Computed values

We ran DFT (PBEsol) on orthorhombic ordered Mg0.2Cd0.4Hg0.4S [Imm2] and found that its bulk modulus K is 60 GPa.

We ran EAM (force field) on Zr2Fe2Al [Immm] and found that its bulk modulus K is 137 GPa.